Os on BeTe(001) | DFT (r2SCAN) | γ_int: 2.39 J/m2
cubic CdSe(110)/cubic CuI(110) junction | r2SCAN+rVV10 | work of separation: 0.734 J/m2 | minimum interfacial distance: 2.35 angstrom | interface dipole (ID): 0.0986 eV
trigonal La2O3(0001)/rhombohedral KHoS2(0001) junction | r2SCAN+rVV10 | work of separation: 0.335 J/m2 | minimum interfacial distance: 2.88 angstrom | interface dipole (ID): 1.13 eV
tetragonal PaLiN2 (space group I4_1/amd) | DFT (r2SCAN) | density ρ: 7.93 g cm⁻³ | formation energy ΔEcp relative to the most competing phases: -105 meV/atom | cohesive energy (E_coh): 5.97 eV atom⁻¹
triclinic HfZrO4(001) [baddeleyite (001)]/orthorhombic BiGaO3(001) junction | r2SCAN+rVV10 | work of separation: 2.11 J/m2 | minimum interfacial distance: 1.85 angstrom | interface dipole (ID): -0.403 eV
cubic MgO(100)/tetragonal CaO2(001) junction | r2SCAN+rVV10 | work of separation: 0.467 J/m2 | minimum interfacial distance: 2.67 angstrom | interface dipole (ID): -0.106 eV
Pm-3n V3Sn(100) on Fd-3m C(110), fit 4 | r2SCAN+rVV10 with HSE06 band edges (remark: this method failed a lab check: a barrier's change between two metals on one substrate) | n-type SBH: 4.00 eV | p-type SBH: 1.30 eV
orthorhombic perovskite-structured CaTiO3(100)–W(110) interface | r2SCAN+rVV10 (remark: this method failed a lab check: a work of adhesion's change between two substrates) | work of separation: 2.03 J/m2 | Wad (capped at 2γ_metal): 2.03 J/m2 | contact angle θ: 119 °